{"formula": "Ga10Ni3Pt2(0001)", "sg": "R-3m", "xc": "RPBE", "remark": "on (0001), nearest to Ga and Pt", "RPBE dissociative adsorption energy of CH4 (adjacent fragments) [eV]": 0.80}